{"compound": "HfO₂(1̄11) (monoclinic, hydroxylated, 2.3 terminal OH nm⁻² + 2.3 bridging OH nm⁻²)", "system": "surface Hf atom (bonded to 7 O; 1.8 Å below the adsorbate-free surface's top heavy atom) beside reacted HBr (split into Br (on Hf) and H (on O)), at a coverage of 0.76/nm²", "method": "PBEsol ΔSCF on r2SCAN+rVV10 geometries", "remark": "its lab check passed, but had no case like this; its calibration, in a metal, may not carry over; other products may be lower; less sure for a transition metal in a compound", "EB(Hf 4f7/2) (adsorbate-free surface E_vac = 0, calibrated to one experimental line) [eV]": 21.11}
{"compound": "hydroxylated (0001) surface of wurtzite ZnO with 5.6 bridging OH groups per nm²", "system": "Hf atom (in C6H18HfN3; bonded to 3 N, and to 2 O of the surface) of the adsorbed product of the step O-H* + Hf(NMe2)4 → O-Hf(NMe2)3* + HNMe2, at a coverage of 0.92/nm²", "method": "r2SCAN ΔSCF on r2SCAN+rVV10 geometries", "remark": "its lab check passed, but had no case like this; the slab has an unscreened polarization field; the slab's own field lowers the top's lines by roughly 0.2 eV against the substrate's; its calibration, in a metal, may not carry over; the product may have lower forms; less sure for a transition metal in a compound", "EB(Hf 4f7/2) (adsorbate-free surface E_vac = 0, calibrated to one experimental line) [eV]": 18.54}
{"compound": "α-cristobalite SiO₂ (101) with silanol number αOH = 4.9 nm⁻² (single silanols)", "system": "Hf atom (in C6H18HfN3; bonded to 3 N, and to 2 O of the surface) of the adsorbed product of the step O-Hf(NEtMe)3* + NH3 → O-Hf(NH2)(NEtMe)2* + HNEtMe (earlier: Hf(NEtMe)4 binds at O-H and loses NEtMe as HNEtMe), at a coverage of 0.61/nm²", "method": "HSE06 ΔSCF on r2SCAN+rVV10 geometries", "remark": "its lab check passed, but had no case like this; its calibration, in a metal, may not carry over; the product may have lower forms; less sure for a transition metal in a compound", "EB(Hf 4f7/2) (adsorbate-free surface E_vac = 0, calibrated to one experimental line) [eV]": 21.04}
{"compound": "Mo(110), with half a layer of O in threefold hollows (2×1)", "system": "Hf atom (bonded to 4 N, and to 2 O of the surface) of intact adsorbed Hf(NMe2)4, coverage 0.89 per nm²", "method": "PBEsol ΔSCF on r2SCAN+rVV10 geometries", "remark": "its lab check passed, but had no case like this; partly dissociated, with a bond stretched by over 18%; its calibration, in a metal, may not carry over; at best metastable, as a reacted form is lower; less sure for a transition metal in a compound", "Fermi-referenced Hf 4f7/2 XPS binding energy calibrated to a single measured peak [eV]": 15.58}
{"compound": "gaseous bis(cyclopentadienyl)dimethylhafnium (HfCp2Me2)", "system": "Hf atom (bonded to 12 C), isolated-molecule calculation", "method": "r2SCAN ΔSCF on r2SCAN+rVV10 geometries", "remark": "its lab check passed, but lacked some of these elements; its calibration, in a metal, may not carry over; less sure for a transition metal in a compound", "Hf 4f7/2 binding energy (referenced to the vacuum level, calibrated to one measured line) [eV]": 20.96}
{"compound": "(0001) face of SiC (4H polytype) bearing one OH per uppermost Si atom", "system": "Hf atom (bonded to 4 Br, and to 3 O of the surface) of intact adsorbed HfBr4, at a coverage of 1.02/nm²", "method": "PBEsol ΔSCF on r2SCAN+rVV10 geometries", "remark": "its lab check passed, but had no case like this; an idealized termination; its calibration, in a metal, may not carry over; less sure for a transition metal in a compound", "EB(Hf 4f7/2) (adsorbate-free surface E_vac = 0, calibrated to one experimental line) [eV]": 21.39}
{"compound": "AlN(10-10), with one NH2 on each top Al and one H on each top N", "system": "Hf atom (in H4HfN2; bonded to 2 N, and to 3 N of the surface) of the adsorbed product of the step N-H* + N-Hf(NH2)3* → (N)2Hf(NH2)2* + NH3 (earlier: HfCl4 binds at N-H and loses Cl as HCl, then NH3 replaces the grafted group's Cl with NH2, releasing HCl (three times)), coverage 1.08 per nm²", "method": "PBEsol ΔSCF on r2SCAN+rVV10 geometries", "remark": "its lab check passed, but had no case like this; its calibration, in a metal, may not carry over; the product may have lower forms; less sure for a transition metal in a compound", "EB(Hf 4f7/2) (adsorbate-free surface E_vac = 0, calibrated to one experimental line) [eV]": 19.78}
{"compound": "Si(100)-(2×1), with one OH and one H on each dimer, and every OH on the same side of the row", "system": "Hf atom (in Cl2Hf; bonded to 2 Cl, and to 2 O of the surface) of the adsorbed product of the step O-H* + O-HfCl3* → (O)2HfCl2* + HCl (earlier: HfCl4 binds at O-H and loses Cl as HCl), coverage 0.85 per nm²", "method": "HSE06 ΔSCF on r2SCAN+rVV10 geometries", "remark": "its lab check passed, but had no case like this; its calibration, in a metal, may not carry over; the product may have lower forms; less sure, as electrons probably drifted into a level that the hole pulls down; less sure for a transition metal in a compound", "EB(Hf 4f7/2) (adsorbate-free surface E_vac = 0, calibrated to one experimental line) [eV]": 21.55}
{"compound": "clean C54-TiSi₂(001)", "system": "Hf atom (bonded to 4 I, and to 2 Si and 2 Ti of the surface) of intact adsorbed HfI4, at a coverage of 0.64/nm²", "method": "PBEsol ΔSCF on r2SCAN+rVV10 geometries", "remark": "its lab check passed, but had no case like this; the thin slab distorts; the surface is metastable, as it has a lower form; its calibration, in a metal, may not carry over; less sure for a transition metal in a compound", "Fermi-referenced Hf 4f7/2 XPS binding energy calibrated to a single measured peak [eV]": 15.03}
{"compound": "β-Si₃N₄ (0001) with surface densities of 6.0 nm⁻² for OH and 6.0 nm⁻² for NH", "system": "Hf atom (bonded to 4 Cl, and to O of the surface) of intact adsorbed HfCl4, at a coverage of 0.67/nm²", "method": "r2SCAN ΔSCF on r2SCAN+rVV10 geometries", "remark": "its lab check passed, but had no case like this; the surface is metastable, as it has a lower form; its calibration, in a metal, may not carry over; a bond of the surface opens; less sure for a transition metal in a compound", "EB(Hf 4f7/2) (adsorbate-free surface E_vac = 0, calibrated to one experimental line) [eV]": 22.89}
{"compound": "hydroxylated α-Al2O3(0001), with 15.3 bridging OH per nm²", "system": "Hf atom (in C12H27HfO3; bonded to 3 O, and to 3 O of the surface) of the adsorbed product of the step O-H* + Hf(OtBu)4 → O-Hf(OtBu)3* + tBuOH, coverage 0.73 per nm²", "method": "r2SCAN ΔSCF on r2SCAN+rVV10 geometries", "remark": "its lab check passed, but had no case like this; its calibration, in a metal, may not carry over; the product may have lower forms; less sure for a transition metal in a compound", "EB(Hf 4f7/2) (adsorbate-free surface E_vac = 0, calibrated to one experimental line) [eV]": 19.93}
{"compound": "bare rutile SnO2(110)", "system": "Hf atom (in Cl3Hf; bonded to 3 Cl, and to 3 O of the surface) of the adsorbed product of the step HfCl4 → HfCl3* + Cl*, coverage 0.78 per nm²", "method": "PBEsol ΔSCF on r2SCAN+rVV10 geometries", "remark": "its lab check passed, but had no case like this; its calibration, in a metal, may not carry over; the product may have lower forms; less sure for a transition metal in a compound", "EB(Hf 4f7/2) (adsorbate-free surface E_vac = 0, calibrated to one experimental line) [eV]": 22.99}
{"compound": "bare W(110)", "system": "Hf atom (in Br4Hf; bonded to 4 Br, and to 4 W of the surface) of reacted HfBr4 (split into Br2Hf (on W) and 2 × Br (on W)), coverage 0.88 per nm²", "method": "PBEsol ΔSCF on r2SCAN+rVV10 geometries", "remark": "its lab check passed, but had no case like this; its calibration, in a metal, may not carry over; other products may be lower; less sure for a transition metal in a compound", "Fermi-referenced Hf 4f7/2 XPS binding energy calibrated to a single measured peak [eV]": 14.99}
{"compound": "gaseous tetrakis(ethylmethylamido)hafnium (Hf(NEtMe)4)", "system": "Hf atom (bonded to 4 N), isolated-molecule calculation", "method": "r2SCAN ΔSCF on r2SCAN+rVV10 geometries", "remark": "its lab check passed, but lacked some of these elements; its calibration, in a metal, may not carry over; less sure for a transition metal in a compound", "Hf 4f7/2 binding energy (referenced to the vacuum level, calibrated to one measured line) [eV]": 20.14}